Computed values

| compound | space group | system | functional | remark | result |
|---|---|---|---|---|---|
| Sr2Pt2Al3(001) surface | C2/m | 19.4-Å-thick slab | PBEsol | - | γ_surf 1.14 J/m^2 |
| PdSnSe4 | C2/m | - | rVV10 | - | bulk modulus 46 GPa |
| β-NaFeO2-type ZnGeN2 | - | Cu_{Zn}, substituted fraction x = 1/8 | r2SCAN | - | total magnetization of the cell 1 μ_B; maximum spin magnetic moment on a single atom 0.559 μ_B |
| Mg3MoN4 | Pmn2_1 | Ag_{Mg} (site 1 of 2), substituted fraction x = 1/12 | HSE06 | - | calculated maximum gap around the Fermi energy 2.682 eV; calculated HOMO-LUMO energy gap ΔEHL 0.980 eV; total magnetization of the cell 1 μ_B; maximum spin magnetic moment on a single atom 0.253 μ_B |
| Co2HfSi2 | I4/mmm | Rh substituting for Si, 1 in 10 | HSE06 | - | ΔE_sub 2.29 eV |
| HfMo2N3 | P6322 | (10-10) surface, 13.0 Å film | HISS | doubtful: the differences between the cells may be largely numerical noise or rounding | E_vac − EF 3.14 eV |
| BaTiS4(001) surface | C2/c | 5.6-Å-thick slab | HSE06 | - | calculated minimum vertical band gap 2.608 eV |
| CuTa2O6(001) surface | P-1 | 17.8-Å-thick slab | rMS-RPBEl | not the ground state | VBM depth below vacuum 5.04 eV |
| Hf2CoAu(100) surface | P2_1/m | 10.0-Å-thick slab | LDA | - | density of states within about 0.2 eV of the Fermi energy 0.903 states/eV per atom |
| V3Zn2N | P4132 | (001) surface, 6.5 Å film | AM05 | - | E_vac − EF 3.39 eV |
| Ti4AlCN2 | P6_3/mmc | Pb_{Al}, 12.5% Pb doping | HSE06 | - | density of states within about 0.4 eV of the Fermi energy 0.270 states/eV per atom |
| AlAs | - | Sn_{Al}, 12.5% Sn doping | MS2 | doubtful | total magnetization of the cell 0.000 μ_B; maximum spin magnetic moment on a single atom 0.000 μ_B |
| CdAt2 | R-3m | 2D sheet, layer count 3 | PET-MAD-S 1.6+D3(BJ) (machine-learned potential) | - | cleaving energy 0.27 J/m^2 |
| Tl2CrF6(10-11) surface | P-3m1 | 10.4-Å-thick slab | PBEsol | - | E_vac − EF 6.41 eV |
| BaGe2As2 | P4_2mc | Se_{As}, substituted fraction x = 1/16 | LDA | - | calculated HOMO-LUMO energy gap ΔEHL 0.000 eV |
| IrPt2S6 | C2/m | - | MS1 | - | density of states within about 0.2 eV of the Fermi energy 0.428 states/eV per atom |
| Pt2PdGe4 | R-3m | (11-20) surface, 7.9 Å film | HSE06 | - | E_vac − EF 4.74 eV |
| Ga3SiCN3 | Pm | - | PET-OMat-S (machine-learned potential) | - | enthalpy of formation -0.48 eV/atom |
| BaVSn2F8(010) surface | P-1 | 11.0-Å-thick slab | r2SCAN | - | VBM depth below vacuum 3.19 eV |
| TaSn3S8 | C2/m | - | LDA | - | density of states within about 0.4 eV of the Fermi energy 0.188 states/eV per atom |
| Ca3Zn2As4(010) surface | C2/m | 6.2-Å-thick slab | HSE06 | doubtful: the gap is so narrow that the bands may be crossed or inverted | calculated bandgap energy 0.07 eV |
| MgZnSe2(110) surface | I-42d | 4.1-Å-thick slab | r2SCAN | - | γ_surf 0.40 J/m^2 |
| VRh2Pt(100) surface | Ama2 | 8.6-Å-thick slab | PBEsol | - | density of states within about 0.2 eV of the Fermi energy 1.122 states/eV per atom |
| Y3RhSi3 | P-1 | neutral Y interstitial, 28-atom cell | HSE06 | - | density of states within about 0.4 eV of the Fermi energy 0.393 states/eV per atom |
| AgAuTe | C2/m | Zn substituting for Ag, 1 in 8 | PBEsol | - | density of states within about 0.4 eV of the Fermi energy 0.155 states/eV per atom |
| rhombohedral CdSnO3 | - | Sc_{Sn}, substituted fraction x = 1/8 | r²SCAN+D3(BJ)-ATM | - | total magnetization of the cell 1 μ_B; maximum spin magnetic moment on a single atom 0.118 μ_B |
| CaRh6Ge3Sb | P-6m2 | B_{i}×, 33-atom supercell, referenced to the pure elements | r²SCAN+D3(BJ)-ATM+SOC | doubtful: it includes the strain energy of another functional's geometry | defect formation energy 1.11 eV |
| MgCd5S4Te2 | Cm | Zn_{Cd} (site 3 of 5), substituted fraction x = 1/15 | PBEsol | - | ΔE_sub -0.23 eV |
| Ba3CaTeSe3 | Amm2 | - | HLE17 | doubtful | CBM effective mass 0.51 mₑ |
| SrAuBi | P-6m2 | (11-20) surface, 14.3 Å film | r²SCAN+D3(BJ)-ATM | - | E_vac − EF 3.38 eV |
| AgInTe2 | I-42d | Mo substituting for Ag, 10% Mo | r2SCAN | doubtful: the run may have ended in a false, metastable or unconverged electronic or spin state | average nearest-neighbor distance at the 4-coordinate dopant site 2.632 Å; change in cell volume per atom 0.268 % |
| Hf5TiC3N3 | P3m1 | O_{C} (site 1 of 3), substituted fraction x = 1/9 | HSE06 | - | ΔE_sub -3.44 eV |